Computed values

Calculations on InAl2GaS6 (space group #8) with DFT (PBE) yield a formation energy per atom of -0.8 eV atom⁻¹. With r2SCAN+rVV10, we obtain for WSSe (space group #164) (remark: doubtful: it includes the strain energy of another functional's geometry) a formation energy per atom of -0.8 eV atom⁻¹. Calculations on Ga5BN4P2 (space group #156) with DFT (r2SCAN) yield a formation energy per atom of -0.4 eV atom⁻¹. Calculations on Nb2Si4C5 (space group #166) with PET-MAD-S 1.6 (machine-learned potential) (remark: doubtful: it includes the strain energy of another functional's geometry) yield a formation energy per atom of -0.1 eV atom⁻¹.